Simulation summary

hexagonal LiB (lithium monoboride) (space group P6$_{3}$/mmc) by r2SCAN -> average volume per atom 10.9 Å3/atom
monoclinic Sn$_{4}$SCl$_{6}$ (space group Cm) by r²SCAN+rVV10 -> average volume per atom 26.3 Å3/atom
tetragonal PtZn$_{4}$ (space group I4/m) by r2SCAN -> average volume per atom 14.0 Å3/atom
trigonal SnSb$_{2}$Te$_{3}$ (space group P3m1) by r2SCAN -> average volume per atom 33.1 Å3/atom
Rb2GeTeO6 (space group R3) by r2SCAN -> average volume per atom 15.5 Å3/atom
Nb16Mo8Cr8H (space group Amm2), no spin by r2SCAN -> average volume per atom 15.3 Å3/atom
Ru27Si26 (space group Pm-3m), no spin by r2SCAN -> average volume per atom 12.5 Å3/atom
monoclinic MoRu$_{2}$ (space group C2/m) by r2SCAN -> average volume per atom 14.2 Å3/atom